DFT results

compound; space group; functional; remark; result
ScHgB; R-3m; r²SCAN; the magnetic order is undecided; total magnetic moment per atom 0.0 μB per atom
(101)-oriented Hg₆Ga₂Se₉ surface; P-4n2; r²SCAN; -; surface energy 0.3 J/m^2
Zr4Sb2O; I4/mmm; r²SCAN; -; total magnetic moment per atom 0.0 μB per atom
TeSe₄; Cc; r²SCAN+rVV10; -; E_form 0.1 eV/atom